First-principles data

crystal & system & theory & remark & result \\
\hline
bare W(110) surface & reaction HfCp2Me2 → Hf(C5H5)2Me* + Me* (HfCp2Me2 = bis(cyclopentadienyl)dimethylhafnium) at a full inhibitor layer of ethanol (bound by EtOH → C2H5O* + ½ H2; 6.7 per nm²), lateral cell area: 1.48 nm² & r2SCAN+rVV10 & its electronic state is in doubt; the inhibitors move aside, over an unknown barrier & transition-state Bader charge of the reacting W atom 0.43 e; transition-state Bader charge of the reacting Hf atom 1.90 e; transition-state Bader charge of the reacting C atom -0.37 e \\
OH-terminated a-WO$_{3}$ (4.1 OH/nm²) as a model for tungsten native oxide & reaction C2H3O2* + H* → AcOH at a full inhibitor layer of acetic acid (bound by AcOH + OH* → C2H3O2* + H2O; 3.4 per nm²), lateral cell area: 1.46 nm² & r2SCAN+rVV10 & one patch of a glass that a learned potential made & transition-state Bader charge of the reacting W atom 3.17 e; transition-state Bader charge of the reacting H atom 0.68 e \\
clean TiN (100) facet & reaction WF6 → WF5* + F*, lateral cell area: 1.16 nm² & r2SCAN+rVV10 & - & transition-state Bader charge of the reacting W atom 2.53 e; transition-state Bader charge of the reacting F atom -0.73 e \\
amorphous HfO2 with 6.7 OH per nm² & reaction O-H* + WF6 → O-WF5* + HF, 1.19 nm² cell & r2SCAN+rVV10 & one patch of a glass that a learned potential made & transition-state Bader charge of the reacting W atom 3.41 e; transition-state Bader charge of the reacting F atom -0.76 e \\